Calculated properties

[r2SCAN+rVV10] ZnGeAs2 [Pbam]: modulus of rigidity (G) = 36 GPa, Young's modulus = 91 GPa